* the first transition state in the aqueous cleavage of the Ga-O bond of GaF2(H2O)-OGa(OH)2(H2O) (a cluster model of Ga2O3) by H2O2 (keeping its O-O bond), 3 further explicit waters, etchant at 1 mol/L, a path on which the metal first binds the new group; at this point: Ga-O forms and H transfer: B3LYP-D4/C-PCM internuclear distance of the scissile Ga–O bond to the leaving group 2.029 angstrom, imag. freq. (abs. value) 586 1/cm, d(Ga–O) of the forming bond 2.162 angstrom, entering group–reaction centre–leaving group angle 87 °
* SiO2 (amorphous, surface OH: 4.1 nm⁻²), band of the bend of OH bonded to Si (the lower in wavenumber of 2 such; 2 modes per cell) at the reacting site before the step O-H* + O-HfCl3* → (O)2HfCl2* + HCl (earlier: HfCl4 binds at O-H and loses Cl as HCl), 1.5 nm² cell: rev-vdW-DF2 (remark: not checked against measurements; one small patch, and a learned potential made the glass) absolute IR intensity A per cell (E-field perpendicular to the surface) 21 km/mol
* H-terminated Si(110) (one H per surface Si) after addition of 0.8 HCl per nm², recoil ejection of SiCl from the surface, kick along the outward normal to the group SiCl as a whole, which has 3 Si-Si bonds to the surface and whose Si lies 2.59 Å below the highest atom, 1.25 nm² cell at 0 K: DFT-r2SCAN mean d_Si-Si to the surface prior to the kick 2.34 angstrom, d(Si-Cl) within the group, prior to the kick 2.09 angstrom, sum of Bader charges over the group's atoms prior to recoil -0.18 e
* bare (111)-oriented aluminum surface, ordered monolayer of the alkyne C12H5F17 (R-C≡CH → RCC* + ½ H2, R = 1H,1H,2H,2H-perfluorodecyl), 2.42 molecules per nm², 1 per cell: optB88-vdW on rev-vdW-DF2 geometries (remark: this kind of calculation missed its lab check; such changes were mostly too negative; noisy by about 0.05 eV; a thicker slab binds a little more weakly) Φ_coated − Φ_uncoated 0.13 eV
* Ga2O3 in the amorphous state, O atom (bonded to 2 Ga at 1.76 to 1.78 Å), defect-free, quenched sample 5: DFT-r2SCAN (remark: such values missed their lab check; a learned potential made the glass) NQCC C_Q for ¹⁷O -6.25 MHz, quadrupolar asymmetry 0.32
* amorphous multicomponent oxide with In, Ga and Zn cations in a mole ratio of 3:1:1, O atom (bonded to 2 In, 1 Ga and 1 Zn; 2.73 Å from the defect) at an O vacancy (charge +2; the missing O was bonded to 3 In; nearest metals In at 2.4 Å, In at 2.5 Å, In at 3.0 Å, Zn at 3.1 Å and In at 3.2 Å): DFT-r2SCAN (remark: not checked against measurements; a learned potential made the glass; without the cell's charged background, about 0.2 eV higher per unit of positive charge; with the core hole its sign may differ) O 1s binding energy shift without final-state effects, relative to the O average in the defect-free film -0.02 eV, change in the atom's initial-state O 1s binding energy on introducing the defect 0.06 eV
* the aqueous equilibrium [Pt(SO4)(H2O)3] ⇌ [Pt(SO4)(OH)(H2O)2]⁻ + H⁺, ligand, in any protonation state: sulfate: PBE0-D3(BJ)/SMD//B3LYP-D4 with 12 explicit outer waters (remark: the same calculation in ωB97M-V/SMD missed its lab check; the method's mean absolute error on like measurements is 2.2 log units) dissociation constant (pKa, 25 °C) 4.4
* cubic Sc2O3 (space group Ia-3), interstitial Co: DFT-HSE06 (remark: a lower state may be missing; this method missed its lab check on levels) 0–0 transition energy for electron capture starting from charge state +2 2.96 eV, E_rel (e⁻ capture at q = +2) 0.94 eV, average phonon energy ⟨ħω⟩ for electron trapping at a defect of charge +2 70 meV, lower-bound estimate of the Huang–Rhys parameter S for electron trapping in charge state +2 13.4, classical electron capture barrier for charge state +2 1.10 eV, PL band maximum ħω_max for radiative capture of a CBM electron in charge state +2 2.03 eV
* gas-phase reaction MoO2F2 + CH3CH(CH3)OH → MoO2(CH3CH(CH3)O)F + HF: transition-state theory with Eckart tunneling on CCSD(T)//ωB97X-D3(BJ) (remark: the same calculation in ωB97M-V missed its lab check on rates; its basis overbinds saddles with such heavy atoms, so the barrier is probably too low) log10 of the bimolecular rate constant in cm³/(molecule·s) at 100 °C (high-pressure limit) -14.5, log10 of the bimolecular rate constant in cm³/(molecule·s) at 200 °C (high-pressure limit) -14.7, log10 of the bimolecular rate constant in cm³/(molecule·s) at 300 °C (high-pressure limit) -14.8, log10 of the bimolecular rate constant in cm³/(molecule·s) at 400 °C (high-pressure limit) -14.9
* amorphous In-Ga oxide (In:Ga = 2:1), In atom (with a share of the trapped electrons; neighbours O at 2.05, 2.13, 2.14 and 2.35 Å; nearest metal Ga at 3.27 Å; 1.92 Å from the defect) at an O vacancy (charge 0; the missing O was bonded to 2 In and 1 Ga; nearest metals In at 1.9 Å, In at 2.1 Å, Ga at 2.2 Å, In at 3.6 Å and In at 3.6 Å): DFT-r2SCAN (remark: such values missed their lab check, which had only other elements; a learned potential made the glass; it may ionize in a larger cell) C_Q(¹¹⁵In) -103 MHz, quadrupolar asymmetry 0.41
* hydroxylated (0001) face of hexagonal-phase La2O3 in a rearranged configuration with OH, after exchanging 2.5 OH per square nanometer for bromine, reaction OH(surface) + 1/2 Br2(g) → Br(surface) + 1/2 O2(g) + 1/2 H2(g), 1.20 nm² cell: HSE06//r²SCAN+rVV10 (remark: not checked against measurements; a rebuilt layer, which a real surface needn't reach) average reaction energy from zero to this coverage 0.79 eV
* an O vacancy with added 2 H near the interface of SiO2 on the polar faces of GaN, 1.4 Å into the amorphous SiO2 from interface 2, the N face, (000-1), of GaN against SiO2: HISS (remark: one site in one model; not checked against measurements) −ΔE for the capture of 2 free H atoms, with q = +1 before and after capture 5.44 eV, −ΔE for the capture of 2 free H atoms, with q = 0 before and after capture 4.78 eV, binding energy of 2 H atoms with respect to free atoms, positive for bound, Fermi level at the GaN conduction-band edge 4.78 eV
* amorphous InGaZnO4 generated with a cooling rate of 3 K/ps, O atom (bonded to 2 In and 2 Ga; 3.96 Å from the defect) at an O vacancy holding two H (charge +2; as one H on metal and a hydroxyl; the missing O was bonded to 2 In and 2 Zn; nearest metals In at 2.1 Å, In at 2.1 Å, Zn at 2.2 Å, Zn at 2.5 Å and Ga at 3.4 Å): LAK on r²SCAN geometries (remark: such values missed their lab check; a learned potential made the glass) NQCC C_Q for ¹⁷O -2.20 MHz
* added Sb atom in a-Ta50Si20N30, relaxed from the largest voids, mean over sites: RPBE on r²SCAN geometries (remark: the same calculation in r2SCAN missed its lab check; a learned potential made the glass; an estimate, as the glass settled further at some sites; other atoms move most in some hops; single hops understate the barrier to diffusion) E_sol at the saddle point of the easiest hop, referenced to bulk Sb 3.54 eV
* anatase-type TiO2 with Ti-site co-doping by 1 Y and 1 P per 16 formula units, lowest arrangement found, stress-free, space group Pm, the ideal anatase cell's axes a ≤ b: DFT (LDA) (remark: the same calculation in r2SCAN+rVV10 missed its lab check; the cell is polar, so this may be a frozen ferroelectric's response) a-axis soft-mode frequency 47 1/cm, b-axis soft-mode frequency 248 1/cm, polar soft-mode frequency ω_SM along c 297 1/cm, ratio of the soft-mode dielectric strength to the ionic permittivity along a 0.18, relative weight of the soft mode in the phonon part of the permittivity (E ∥ b) 0.12, soft-mode fraction of the ionic dielectric constant along c 0.10
* bare W(110), reaction TiCl3* → TiCl2* + Cl* (further dissociation; following TiCl4 → TiCl3* + Cl*; the grafted Ti is bonded to four W of the surface), 1.13 nm² cell: rev-vdW-DF2//r²SCAN+rVV10 (remark: not checked against measurements; the starting surface has a lower form) energy of the products relative to the reactants -0.06 eV, ΔE_rxn, product at the best site found -0.52 eV